| formula | space group | system | functional | remark | result |
|---|---|---|---|---|---|
| Mn3GeSn2 | P6/mmm | Mg substituting for Sn, 1 in 12 | LDA | doubtful | total spin moment per cell 39.99 μ_B |
| AlMn | Pm3̄m, cubic | - | HISS | doubtful | total spin moment per cell 59.17 μ_B |
| gamma-GaSe | - | Co at the Se position (site 2 of 2), 1 out of 14 | TM | - | total spin moment per cell 1 μ_B; max. atomic spin moment ms 1.307 μ_B |
| AlGa₂N₃ | P4̄m2, tetragonal | C at the N position (site 1 of 3), 1 out of 24 | MS-PBEl | doubtful | total spin moment per cell 0.333 μ_B; max. atomic spin moment ms 0.095 μ_B |
| AgGaO₈Se₂ | C2/m, monoclinic | vanadium at the Se position, 1 out of 8 | PBEsol | - | total spin moment per cell 1 μ_B; max. atomic spin moment ms 0.189 μ_B |
| Mg₂NaP₂Rb | P4mm, tetragonal | neutral P monovacancy (site 1 of 2), 24 atoms/cell | AM05 | doubtful: the moment doesn't fit the electron count, so bands are partly filled on this k-mesh | total spin moment per cell 0.851 μ_B; max. atomic spin moment ms 0.012 μ_B |
| GeHf₃O₈ | P2/m, monoclinic | Y at the Hf position (site 1 of 2), 1 out of 6 | PBEsol+SOC | - | total spin moment per cell 0.970 μ_B; max. atomic spin moment ms 0.552 μ_B; largest orbital moment magnitude on any atom 0.006 μ_B |
| KCu2NbSe4 | Pm | As substituting for Se (next to 1 Cu and 1 Nb), 1 in 16 | PBEsol | doubtful | total spin moment per cell 0.250 μ_B; max. atomic spin moment ms 0.066 μ_B |